Calculated properties

| crystal | symmetry | system | functional | remark | result |
|---|---|---|---|---|---|
| rutile SnO$_2$ | P4$_2$/mnm, tetragonal | scandium substitutional on tin (Sc$_\text{Sn}$), with the pure elements as reservoirs | HSE06 hybrid DFT | a lower state may be missing; a hybrid suits this metal reservoir poorly; not checked against measurements | formation energy with Fermi level in mid gap -3.35 eV; most stable charge with Fermi level in mid gap -1 e; formation energy with Fermi level at valence band top (charge +1) -2.84 eV; formation energy with Fermi level at valence band top (charge 0) -2.48 eV; formation energy with Fermi level at valence band top (charge -1) -1.92 eV |
| 4H-SiC | P6$_3$mc, hexagonal | gadolinium substitutional on carbon (Gd$_\text{C}$), on the 2a site with 4 Si neighbours at a mean 1.89 Å, with the pure elements as reservoirs | rev-vdW-DF2 with HSE06 band edges | not converged with the cell's size; the guest's 4f shell is frozen; not checked against measurements | formation energy with Fermi level in mid gap 9.41 eV; most stable charge with Fermi level in mid gap 2 e |
| zinc-blende CdS | F-43m | Cl on S's site, with the pure elements as reservoirs | rev-vdW-DF2 with HSE06 band edges | not checked against measurements | formation energy with Fermi level in mid gap -0.85 eV; most stable charge with Fermi level in mid gap 1 e |
| C | Fd-3m | S on C's site, with the pure elements as reservoirs | r²SCAN with HSE06 band edges | not checked against measurements | formation energy with Fermi level in mid gap 9.94 eV; most stable charge with Fermi level in mid gap 1 e |
| beta-Si3N4 | P63/m | interstitial Au, with the pure elements as reservoirs | r²SCAN with HSE06 band edges | a lower state may be missing; not checked against measurements | formation energy with Fermi level in mid gap 4.50 eV; most stable charge with Fermi level in mid gap 1 e |
| monoclinic ZrO2 | P21/c | As on O's site, on the 4e site with 3 Zr + 1 O neighbours at a mean 2.21 Å, with the pure elements as reservoirs | HSE06 hybrid DFT | not checked against measurements | formation energy with Fermi level in mid gap 7.28 eV; most stable charge with Fermi level in mid gap 3 e; formation energy with Fermi level at valence band top (charge +3) -0.62 eV; formation energy with Fermi level at valence band top (charge +1) 5.02 eV; formation energy with Fermi level at valence band top (charge -1) 12.15 eV |
| tetragonal perovskite BaTiO$_3$ | - | potassium substitutional on barium (K$_\text{Ba}$), with the pure elements as reservoirs | HSE06 hybrid DFT | the perfect host is probably unstable at 0 K; not checked against measurements | formation energy with Fermi level in mid gap 3.48 eV; most stable charge with Fermi level in mid gap -1 e; formation energy with Fermi level at valence band top (charge -1) 5.16 eV |
| CuAu-ordered GaAlAs2 | P-4m2 | interstitial W, an ordered alloy, with the pure elements as reservoirs | r²SCAN with HSE06 band edges | a lower state may be missing; not checked against measurements | formation energy with Fermi level in mid gap 4.62 eV; most stable charge with Fermi level in mid gap 0.00 e |
| ZnInGaO4 | R3m | interstitial Au, with the pure elements as reservoirs | rev-vdW-DF2 with HSE06 band edges | a lower state may be missing; not checked against measurements | formation energy with Fermi level in mid gap 3.16 eV; most stable charge with Fermi level in mid gap 1 e |
| tungstenite (WS$_2$) | P6$_3$/mmc, hexagonal | oxygen substitutional on sulfur (O$_\text{S}$), with the pure elements as reservoirs | HSE06 hybrid DFT | not checked against measurements | formation energy with Fermi level in mid gap -1.11 eV; most stable charge with Fermi level in mid gap 0.00 e; formation energy with Fermi level at valence band top (charge 0) -1.11 eV |
| zinc-blende BP | F-43m | interstitial Cl, with the pure elements as reservoirs | r²SCAN with HSE06 band edges | a lower state may be missing; not checked against measurements | formation energy with Fermi level in mid gap 7.61 eV; most stable charge with Fermi level in mid gap 1 e |
| bixbyite In$_2$O$_3$ | - | ruthenium substitutional on indium (Ru$_\text{In}$), on the 8a site with 6 O neighbours at a mean 2.18 Å, with the pure elements as reservoirs | rev-vdW-DF2 with HSE06 band edges | not checked against measurements | formation energy with Fermi level in mid gap 0.82 eV; most stable charge with Fermi level in mid gap 2 e |